Calculated properties

Formula	System	Method	Remark	Result
gas-phase dissociative electron attachment e⁻ + SiMe(NCO) → Si(NCO) + CH3⁻	-	ωB97M-V//ωB97X-D3(BJ)	not checked against measurements	0 K thermochemical limit for the reaction 3.13 eV
silicon (100)-(2×1) with a single hydrogen on each dimer atom	etch step (*Si)2(*SiH)SiH + H2O(g) + NH3(g) → (*Si)2(*SiH)Si(OH) + H2(g) + NH3(g) (H2O replacing H, with NH3 as the proton's relay), 1.18 nm² surface cell	rev-vdW-DF2//r2SCAN+rVV10	r2SCAN+rVV10 missed its lab check on barriers; the saddle may be that of another motion	intrinsic barrier from the adsorbed state 0.64 eV; saddle-point energy relative to the separated reactants 0.02 eV; reverse barrier from the adsorbed products 0.95 eV; overall activation energy with desorption included, taken as the largest climb from any state to a later one 0.67 eV
amorphous Si$_3$N$_4$ surface terminated with 4.3 NH$_2$ and 4.3 NH per nm²	etch step (*N)2(*NH)Si(NH2) + HF(g) + HF(g) → (*N)(*NH)SiF(NH2) + *NH + HF(g) (HF breaking the Si-N back bond (to *N), with a second HF as the proton's relay), Si center with Si-N distances of 1.71, 1.71, 1.81 and 1.85 Å before reaction, 1.81 Å bond cleaved, 1.16 nm² simulation cell	transition-state theory on rev-vdW-DF2//r2SCAN+rVV10	r2SCAN+rVV10 missed its lab check on barriers; a higher saddle may lie on the way; a lower adsorbed state, with the proton already passed, may exist; a proton is already shared or passed in the adsorbed state; its edge-sharing tetrahedra may be unusually reactive; one patch of a glass that a learned potential made; one site of one small amorphous model; the surface is metastable, as it has a lower form	log10 of the elementary-step rate constant in s⁻¹ from the adsorbed state at T = 25 °C -14.7; log10 of the elementary-step rate constant in s⁻¹ from the adsorbed state at T = 250 °C -3.0; log10 of the elementary-step rate constant in s⁻¹ from the adsorbed state at T = 600 °C 3.2
tetragonal (P42/nmc) Hf0.5Zr0.5O2 with Ta on 6.25% of the cation sites and N on 3.12% of the anion sites	stress-free, one quasi-random Hf15Zr15Ta2O62N2 cell	HSE06	not checked against measurements; the tetragonal cell is distorted, and is tetragonal only on average	theoretical bandgap energy (counting any defect levels) 5.33 eV